First-principles data

When Pb5Ge7 (space group P3, No. 143) is calculated with PET-OMAD-S (machine-learned potential), the softest optical mode frequency at q = 0 (negative if unstable) is 22.87 1/cm.